Simulation summary

According to DFT (LDA), the (010) face of InGaN<sub>2</sub> (Pmc2<sub>1</sub>) (11.8-Å-thick slab) (remark: doubtful: it includes the strain energy of another functional's geometry) has a surface energy of 1.6 J/m².
At the rev-vdW-DF2 level, the (001) surface of CrB (Cmcm) (8.7 Å film) (remark: doubtful: it includes the strain energy of another functional's geometry) shows a surface energy of 4.3 J/m².
At the DFT (LDA) level, the (110) face of L10 NiZn (9.6-Å-thick slab) shows a surface energy of 2.1 J/m².
At the EAM (force field) level, the (11-20) face of NiCoPd (P3m1) (3.9-Å-thick slab) shows a surface energy of 1.9 J/m².
According to DFT (LDA), the (100) surface of CoPtGeSi (P21) (4.8 Å film) (remark: doubtful: it includes the strain energy of another functional's geometry) has a surface energy of 1.2 J/m².
According to AM05, the (010) surface of Hf2TaNbC4 (C2/m) (4.8 Å film) (remark: doubtful: it includes the strain energy of another functional's geometry) has a surface energy of 3.8 J/m².
According to PET-OMat-S (machine-learned potential), the (11-20) face of CoFe (P-6m2) (7.3-Å-thick slab) has a surface energy of 2.2 J/m².
According to DFT-PBEsol, the (11-20) face of K<sub>4</sub>ZnAs<sub>2</sub> (R-3m) (14.2-Å-thick slab) has a surface energy of 0.3 J/m².
At the DFT-PBEsol level, the (001) surface of CdSnO3 (Pnma) (8.2 Å film) shows a surface energy of 1.2 J/m².
According to rigid-ion Morse (force field), the (010) surface of Ca3MnO4 (C2/m) (8.3 Å film) has a surface energy of 1.5 J/m².
At the PET-OMat-S (machine-learned potential) level, the (11-20) face of θ-tantalum nitride (7.3-Å-thick slab) shows a surface energy of 2.6 J/m².
According to SCAN, the (100) face of α-cristobalite silica (5.0-Å-thick slab) (remark: doubtful: it includes the strain energy of another functional's geometry) has a surface energy of 0.8 J/m². In experiments on SiO2 (phase not stated), the mean surface energy is 0.287 J/m² (surface free energy in vacuo).
At the PET-OMAD-S (machine-learned potential) level, the (010) face of NbMo (Cmmm) (9.1-Å-thick slab) shows a surface energy of 2.6 J/m².
According to SCAN, the (11-20) face of CuPt-ordered In<sub>2</sub>PAs (8.5-Å-thick slab) (remark: doubtful: it includes the strain energy of another functional's geometry) has a surface energy of 0.6 J/m².
According to MACE-MPA-0 (machine-learned potential), the (100) face of ZrO<sub>2</sub> (zirconia) (P4<sub>2</sub>/nmc) (3.6-Å-thick slab) has a surface energy of 0.8 J/m². As measured, ZrO2 (tetragonal, P42/nmc) has a mean surface energy of 0.9 J/m² (powder, nanostructure, surface enthalpy, nanocrystalline, area from XRD crystallite size, oxide melt solution calorimetry).
At the PBE+D3 level, the (100) surface of Ga2AlP3 (I-4m2) (5.8 Å film) (remark: doubtful: it includes the strain energy of another functional's geometry) shows a surface energy of 1.0 J/m².